Calculated properties

rev-vdW-DF2 predicts that the reaction Ru(dmbd)(CO)3* → Ru(CH3C(CH)C(CH2)CH3)(CO)3* + H* on Ru(10-15) precovered with 1.2 dmbd per nm² (1.69 nm² cell, dmbd: 2,3-dimethylbutadiene) (remark: this method missed its lab check on clean surfaces' barriers) has a transition-state energy relative to the gas-phase reactant of -3.65 eV.